First-principles data

Experiment gives ZrSnTe (P4/nmm) a density of 7.826 g/cm³ (tetragonal, calculated from X-ray cell). r2SCAN gives ZrSnTe in P4/nmm, tetragonal a mass per unit volume of 7.61 g/cm^3, a cohesive energy of 4.52 eV atom⁻¹ and a total DOS at the Fermi energy of 0.221 per eV per atom.
r2SCAN predicts that ReGa4 in Im-3m (no spin) has a mass per unit volume of 8.11 g/cm^3, a cohesive energy of 3.92 eV atom⁻¹ and a total DOS at the Fermi energy of 0.359 per eV per atom.
In the lab, Ca3AlN3 (monoclinic, P21/c) shows a density of 2.993 g/cm³ (single crystal, calculated from X-ray cell). r2SCAN gives Ca3AlN3 in Pnma, orthorhombic a mass per unit volume of 3.16 g/cm^3, a decomposition energy (negative if stable) of 45 meV per atom and a cohesive energy of 4.62 eV atom⁻¹.
r2SCAN gives LaPtInSn2 in P4/nmm a mass per unit volume of 8.92 g/cm^3, a decomposition energy (negative if stable) of 65 meV per atom, a cohesive energy of 4.43 eV atom⁻¹ and a total DOS at the Fermi energy of 0.29 per eV per atom.
LDA predicts that CoSn17Se35F in Cm, monoclinic has a mass per unit volume of 6.23 g/cm^3.
In the lab, LaTe (Fm-3m) shows a density of 6.68 g/cm³ (cubic, theoretical density). r2SCAN+rVV10 gives rock-salt LaTe in Fm-3m a mass per unit volume of 6.56 g/cm^3, a decomposition energy (negative if stable) of -180 meV per atom, a cohesive energy of 5.21 eV atom⁻¹ and a total DOS at the Fermi energy of 0.69 per eV per atom.
Experiment gives Ag0.5Al2.5S4 (alloy, spinel, Fd-3m) a density of 3.26 g/cm³ (X-ray density). r2SCAN+rVV10 predicts that AgAl5S8 in P4_332, cubic has a mass per unit volume of 3.23 g/cm^3, a decomposition energy (negative if stable) of 61 meV per atom and a cohesive energy of 4.42 eV atom⁻¹.
r2SCAN gives LuOCl in P4/nmm, tetragonal a mass per unit volume of 7.23 g/cm^3, a decomposition energy (negative if stable) of 69 meV per atom and a cohesive energy of 6.14 eV atom⁻¹.